{"formula": "Mg4Mn5(AsO4)6", "sg": "I-4", "case": "element: Mg", "xc": "r2SCAN+U", "energy above rivals once emptied of Mg [meV per atom]": 128}
{"formula": "MgMnCrO4", "sg": "C2/c", "case": "element: Mg", "xc": "r2SCAN+U", "energy above rivals once emptied of Mg [meV per atom]": 169}